{"formula": "La(OH)Br₂", "sg": "P2₁/m", "xc": "r²SCAN+rVV10", "m_e* (DOS) [m_e]": 1.3, "effective conduction band density of states (300 K) [per cm³]": 3.8e+19, "energy separation to the next conduction band [eV]": 0.29, "effective mass (holes) [m_e]": 1.3, "density of states effective mass of holes [m_e]": 1.4, "hole effective density of states (Nv) at 300 K [per cm³]": 4.1e+19}